| formula | symmetry | method | remark | enthalpy of mixing ΔH_mix from the R-3m end members MnBiS2 and CoBiS2 [meV atom⁻¹] |
|---|---|---|---|---|
| Mn2CoBi3S6 | C2/m, No. 12 | DFT-HSE06 | doubtful | 15.90 |